Calculated properties

Ba2 Bi1 Hf1 O6 (P-1, triclinic), under biaxial strain of -2.4% in the (010) plane, other dimensions fixed
functional: DFT (r2SCAN)
average nearest-neighbor distance ⟨d<sub>NN</sub>⟩: 2.190 Å
minimum first-shell distance around O: 2.043 Å
longest O–X distance (X = first-shell neighbor): 2.198 Å

Al3B5Sb5As3 (P3m1)
functional: DFT (PBEsol)
mean density of states in a window of roughly ±0.4 eV centred on E<sub>F</sub>: 0.172 states/eV per atom